Computed values

r²SCAN predicts that an oxygen–silicon divacancy (v_O–v_Si) in quartz (silicon dioxide) (space group P3₂21) (charge 0, atom: O with 2 Si at 1.59 Å, 2.5 Å from the defect) (remark: the pair came apart as it relaxed) has a net Bader charge on O in the ground state of -1.61 e and a Δq_Bader(O) relative to the pristine bulk of 0.01 e.
r2SCAN on r2SCAN+rVV10 geometries gives an O atom (bonded to H and C, and to Ru of the surface; donating an H bond to O) of intact adsorbed BuOH on O(2×2)/Ru(0001) surface with hcp-site O at 1/4 ML coverage (coverage = 0.99/nm2) an O Bader charge (ground state) of -1.19 e, a Bader charge of O with the core hole (hole charge included) of -0.80 e and an extra electrons in the adsorbate's Bader volumes with the core hole relative to the ground state (overestimate of charge transfer) of 0.32.
r²SCAN predicts that a silicon atom occupying a zinc lattice site complexed with a tin atom occupying a zinc lattice site (Si_Zn–Sn_Zn) in wurtzite zinc(II) oxide (q = +2) has a q_Bader(O) for one atom 3.7 Å from the defect center of -1.28 e, a q_Bader(Zn) for one atom 4.0 Å from the defect center of 1.26 e, a mean Bader charge per atom for 2 Zn atoms lying 4.1 Å from the defect center of 1.27 e, a q_Bader(Zn) for one atom 4.2 Å from the defect center of 1.28 e, a q_Bader(O) for one atom 4.7 Å from the defect center of -1.27 e and a q_Bader(Zn) for one atom 4.7 Å from the defect center of 1.28 e.
r²SCAN predicts that a hafnium atom occupying an indium lattice site complexed with a missing gallium atom (Hf_In–v_Ga) in InGaZnO₄ (indium gallium zinc oxide) (space group P2/m) (Ga and Zn ordered in rows, charge -2, on the In site with 6 O at 2.15 to 2.21 Å, atom: O with 1 Hf at 1.97 Å and 2 In at 2.12 to 2.15 Å, 2.0 Å from the defect) has a net Bader charge on O in the ground state of -1.24 e and a Δq_Bader(O) relative to the pristine bulk of 0.06 e.
r²SCAN gives a missing oxygen atom (v_O) in bixbyite scandium(III) oxide (q = 0) (remark: leaves out electrons in basins with no nucleus) a q_Bader(O) for one atom 3.4 Å from the defect center of -1.38 e, a q_Bader(O) for one atom 3.5 Å from the defect center of -1.39 e, a q_Bader(O) for one atom 3.6 Å from the defect center of -1.38 e and a q_Bader(O) for one atom 4.2 Å from the defect center of -1.38 e.
r²SCAN predicts that interstitial O in MgO (space group Fm-3m) (charge -2) has a q_Bader(O) for one atom 0.0 Å from the defect center of -1.54 e, a mean Bader charge per atom for 4 Mg atoms lying 1.8 Å from the defect center of 1.66 e, a mean Bader charge per atom for 4 O atoms lying 2.3 Å from the defect center of -1.63 e and a mean Bader charge per atom for 7 O atoms lying 3.5 Å from the defect center of -1.67 e.
r²SCAN gives a boron atom occupying a germanium lattice site (B_Ge) in alpha-quartz germanium oxide (space group P3₁21) (q = -1) a mean Bader charge per atom for 4 O atoms lying 1.5 Å from the defect center of -1.38 e, a mean Bader charge per atom for 4 Ge atoms lying 2.9 Å from the defect center of 2.51 e, a mean Bader charge per atom for 2 O atoms lying 3.3 Å from the defect center of -1.26 e, a q_Bader(O) for one atom 3.4 Å from the defect center of -1.26 e, a q_Bader(O) for one atom 3.5 Å from the defect center of -1.26 e and a mean Bader charge per atom for 2 O atoms lying 3.6 Å from the defect center of -1.26 e.
r²SCAN predicts that S on O's site in monoclinic HfO2 (space group P21/c) (charge +2, on the O site with 3 Hf at 2.04 to 2.14 Å) has a q_Bader(O) for one atom 2.1 Å from the defect center of -1.18 e, a mean Bader charge per atom for 2 Hf atoms lying 2.3 Å from the defect center of 2.56 e, a Bader charge on a single O atom at 2.7 Å from the defect centre, the lower of 2 distinct values there of -1.36 e, a net Bader charge of one oxygen atom located 2.7 Å from the center of the defect, for the higher-valued of 2 kinds of site there of -1.27 e, a q_Bader(Hf) for one atom 2.8 Å from the defect center of 2.62 e and a mean Bader charge per atom for 3 O atoms lying 2.8 Å from the defect center of -1.32 e.
r²SCAN predicts that an O atom (bonded to 2 Ta at 1.83 to 2.02 Å with an angle of 139°; 4.0 Å into the amorphous Ta2O5 from the electrode's outer plane) in a stack of amorphous Ta₂O₅ layer between (001)-oriented TiN electrodes with an additional 5.2 oxygen atoms per square nanometre (remark: one small model of the interface) has an O Bader charge (ground state) of -1.17 e and an electron accumulation on the atom upon its core ionization, counted over bands within approx. 1 eV of the Fermi level of 0.00.
r²SCAN predicts that a fluorine atom occupying an oxygen lattice site complexed with a silicon atom occupying an indium lattice site (F_O–Si_In) in bixbyite indium sesquioxide (space group Ia3̄) (defect charge +2, In site with CN = 6, host d(In–O) = 2.13–2.23 Å) has a q_Bader(O) for one atom 1.7 Å from the defect center of -1.49 e, a q_Bader(O) for one atom 1.8 Å from the defect center of -1.49 e, a q_Bader(O) for one atom 1.9 Å from the defect center of -1.47 e, a q_Bader(In) for one atom 2.5 Å from the defect center of 1.96 e, a mean Bader charge per atom for 2 In atoms lying 2.6 Å from the defect center of 1.96 e and a q_Bader(O) for one atom 3.1 Å from the defect center of -1.49 e.
r2SCAN on r2SCAN+rVV10 geometries gives an O atom (in ClMoO2; bonded to Mo) of the adsorbed product of the step MoO2Cl2 → MoO2Cl* + Cl* on bare (110) surface of rutile TiO₂ (coverage = 0.87/nm2) (remark: the product may have lower forms) an O Bader charge (ground state) of -0.72 e, a Bader charge of O with the core hole (hole charge included) of -0.47 e and an extra electrons in the adsorbate's Bader volumes with the core hole relative to the ground state (overestimate of charge transfer) of 0.48.
r²SCAN predicts that Cl on O's site next to a vacancy of O in Cu2O (space group Pn-3m) (charge +1, atom: O with 4 Cu at 1.83 to 1.85 Å, 3.6 Å from the defect) has a net Bader charge on O in the ground state of -1.10 e and a Δq_Bader(O) relative to the pristine bulk of 0.00 e.
r2SCAN on r2SCAN+rVV10 geometries predicts that a surface O atom (bonded to H and Si, and to Zr of the adsorbate; level with the adsorbate-free surface's top heavy atom; one of 2 alike) beside intact adsorbed ZrCl4 on Si(100)-(2×1), with one OH and one H on each dimer, and every OH on the same side of the row (coverage 0.85 per nm²) has an O Bader charge (ground state) of -1.50 e and a Bader charge of O with the core hole (hole charge included) of -0.92 e.
r2SCAN on r2SCAN+rVV10 geometries predicts that an O atom (bonded to Mo, and to 3 Mo of the surface) of intact adsorbed MoO2Cl2 on O-covered Mo(110) (0.50 ML, threefold sites, 2×1) (coverage = 0.89/nm2) (remark: partly dissociated, with a bond stretched by over 18%) has an O Bader charge (ground state) of -1.11 e, a Bader charge of O with the core hole (hole charge included) of -0.77 e and an extra electrons in the adsorbate's Bader volumes with the core hole relative to the ground state (overestimate of charge transfer) of 0.72.
r2SCAN on r2SCAN+rVV10 geometries gives a surface O atom (bonded to H and 2 Al; donating an H bond to O; 2.5 Å below the adsorbate-free surface's top heavy atom) beside intact adsorbed AlHMe2 on amorphous Al₂O₃ with a surface OH density of 7.2 nm⁻² (coverage = 0.90/nm2) (remark: one small patch, and a learned potential made the glass; the surface is metastable, as it has a lower form; a bond of the surface opens) an O Bader charge (ground state) of -1.57 e and a Bader charge of O with the core hole (hole charge included) of -0.92 e.
r2SCAN on r2SCAN+rVV10 geometries gives an O atom (bonded to P) of gaseous butylphosphonic acid (BuPO3H2) (free molecule) an O Bader charge (ground state) of -1.48 e and a Bader charge of O with the core hole (hole charge included) of -0.80 e.